First-principles data

formula, symmetry, method, result
BaAg2Au3, P6/mmm, r2SCAN, magnetic moment per atom 0.00 μB/atom
CuTi₂O₅, "C2/c, no. 15", Boltzmann equation in r2SCAN+U, "off-diagonal share of the phonon thermal conductivity at room temperature in an r2SCAN+U BTE calculation 15.25 %; mean relative phonon linewidth at room temperature (BTE, r2SCAN+U) 2.97 %"